Computed values

## Ti2VMoC4 (R3m)
GGA-PBEsol results
bulk modulus: 305 GPa

## zinc telluride (ZnTe)
LDA results
calculated smallest direct gap: 1.380 eV
experiment: band gap = 2.26 eV (bulk)

## hafnium tantalum tin selenide (HfTa$_2$SnSe$_8$) (P2/m), neutral missing Ta atom (VTa), 36-atom cell
r²SCAN+D3(BJ) results
density of states within about 0.4 eV of the Fermi level: 0.189 states/eV per atom

## Pd$_4$AuCu$_3$ intermetallic (P4/mmm)
HSE06 results
density of states within about 0.4 eV of the Fermi level: 0.392 states/eV per atom

## Hf$_4$AuC$_2$S (P-6m2), neutral missing S atom (VS), 32-atom cell, from the pure elements
PET-MAD-S 1.6 (machine-learned potential) results
defect formation energy: 4.5 eV

## silver thallium aluminum sulfide (Ag$_2$TlAlS$_4$) (I-4)
r²SCAN results
remark: doubtful
hole mass (harmonic mean over directions): 0.692 m_e

## Zn4Se3Te (Amm2), neutral Zn-on-Te antisite, 32-atom cell, from the pure elements
LDA results
remark: doubtful: it includes the strain energy of another functional's geometry
defect formation energy: 3.9 eV

## Nb$_2$Co$_2$Cu intermetallic (P4/mbm)
LDA results
density of states within about 0.4 eV of the Fermi level: 0.855 states/eV per atom